First-principles data

[DFT (PBEsol)] YMn2Si (R3m), neutral Si vacancy, 32-atom cell (remark: doubtful): net spin moment of the cell = 0.335 μB, largest spin moment on one atom = 0.688 μB